Calculated properties

When YRh4In3 (#123) is calculated with r2SCAN, the CIELAB lightness L* is 77, the color coordinate a* is 2, the b* (CIELAB color) is 2 and the CIELAB chroma is 3.

We ran r2SCAN on Y2Ni3AlGe4 (P-4m2) and found that its CIELAB lightness L* is 75, its color coordinate a* is 0.00, its b* (CIELAB color) is 3 and its CIELAB chroma is 3.

We ran r2SCAN on CoPd4Pt4 (#139) and found that its CIELAB lightness L* is 87, its color coordinate a* is 0.00, its b* (CIELAB color) is 3 and its CIELAB chroma is 3.

We ran r2SCAN+rVV10 on Ca2Y3Se6 (#12) and found that its CIELAB lightness L* is 47, its color coordinate a* is 0.00, its b* (CIELAB color) is -9 and its CIELAB chroma is 9.

When LaScMg6 (#123) is calculated with r2SCAN, the CIELAB lightness L* is 82, the color coordinate a* is -3, the b* (CIELAB color) is 11 and the CIELAB chroma is 11.

We ran r2SCAN on Zr5H8 (#87) and found that its CIELAB lightness L* is 75, its color coordinate a* is 1, its b* (CIELAB color) is 4 and its CIELAB chroma is 4.

We ran r2SCAN on Ag5Au2Ge (#55) and found that its CIELAB lightness L* is 89, its color coordinate a* is -1, its b* (CIELAB color) is 5 and its CIELAB chroma is 5.

We ran r2SCAN on Y5RhAg4 (#123) and found that its CIELAB lightness L* is 70, its color coordinate a* is 6, its b* (CIELAB color) is 6 and its CIELAB chroma is 9.

When Sr2Au (#62) is calculated with r2SCAN, the CIELAB lightness L* is 86, the color coordinate a* is -6, the b* (CIELAB color) is 9 and the CIELAB chroma is 11.

We ran r2SCAN on Zr2TiZnN (#123) and found that its CIELAB lightness L* is 76, its color coordinate a* is 2, its b* (CIELAB color) is -3 and its CIELAB chroma is 4.

When La2Au4GeBi (#164) is calculated with r2SCAN, the CIELAB lightness L* is 76, the color coordinate a* is 6, the b* (CIELAB color) is -1 and the CIELAB chroma is 6.

We ran r2SCAN on Sr2Y2Ge2O (#139) and found that its CIELAB lightness L* is 67, its color coordinate a* is 2, its b* (CIELAB color) is -9 and its CIELAB chroma is 9.